First-principles data

| Formula | Symmetry | System | Theory | Remark | ΔEf [eV/atom] |
|---|---|---|---|---|---|
| Al₃CoPt₂ | P4/mmm | - | r2SCAN | - | -0.84 |
| GaFe₄Sc₅ | P4/mmm | - | PBEsol | - | -0.19 |
| Bi₃Mg₄Cs | P4/mmm | - | PBEsol | - | -0.39 |
| Hg6S3Se2Te | R3m | - | MACE-MPA-0 (machine-learned potential) | - | -0.15 |
| Cu₆MnTa | P4/mmm | - | r2SCAN | - | 0.15 |
| CuPtF₄ | Immm | - | WC | - | -1.22 |
| Cd4SSe2Te | I-42m | - | AM05 | - | -0.49 |
| Ru₂CaBSi₂ | P4/mmm | - | PBEsol | - | -0.57 |
| CaPtPdGe2 | I-4m2 | - | r2SCAN | - | -0.77 |
| ZrS (zirconium monosulfide) | P4/nmm | - | r2SCAN | - | -1.70 |
| Ir₃Al₅Rh | Imm2 | - | MACE-MPA-0 (machine-learned potential) | - | -0.75 |
| FePt3Ni12 | P4/mmm | - | MACE-MPA-0 (machine-learned potential) | - | -0.07 |
| SnAu₄K₄Si | C2 | - | HSE06 | doubtful: it includes the strain energy of another functional's geometry | -0.22 |
| BeHg3STe3 | Amm2 | - | r2SCAN | - | -0.24 |
| SnZrPb₂O₆ | P4mm | - | PBEsol | - | -2.03 |
| Ni₈PtCo₂ | C2/m | - | MACE-MPA-0 (machine-learned potential) | - | -0.03 |
| NiSr₂O₂ClI | I4mm | - | PBEsol | - | -2.01 |
| Al₂Cu₄Co | I4mm | - | PBEsol | - | 0.05 |
| B2NP | P3m1 | - | LDA | doubtful: it includes the strain energy of another functional's geometry | -0.06 |
| Sn₂CuNi₈Co | P3m1 | - | vdW-DF-cx | doubtful: it includes the strain energy of another functional's geometry | 0.03 |
| ScZr3Cu4 | I4/mmm | I4/mmm order with 50% unlike pairs | PET-OMat-S (machine-learned potential) | - | -0.15 |
| Ni3Pb | Pm-3m | - | r2SCAN | - | 0.16 |
| In₇PAs₄Sb₂ | R3m | - | LDA | doubtful: it includes the strain energy of another functional's geometry | -0.16 |
| Cu₃AlTi | R3m | R3m ordering, 50% unlike pairs | PBEsol | - | -0.14 |
| Pd₂YSb | P6₃/mmc | - | PET-OMat-S (machine-learned potential) | - | -0.89 |
| AlIn₅N₃As₃ | P3m1 | - | PBEsol | - | 0.07 |
| Ti3Mo2Al | P4/mmm | - | HSE06 | - | -0.23 |
| CdZnTe2 | Pna21 | - | r2SCAN | - | -0.56 |
| Zr2W3Cr | R-3m | - | PBEsol | - | -0.10 |
| Cd₂Hg₂MgTe₅ | R3m | - | PBEsol | - | -0.36 |
| Ni₈Mg | I4/mmm | FM spin arrangement | r2SCAN | doubtful: it includes the strain energy of another functional's geometry | 0.00 |
| Ga₅In₃Se₅S₃ | P3m1 | - | LDA | doubtful: it includes the strain energy of another functional's geometry | -0.59 |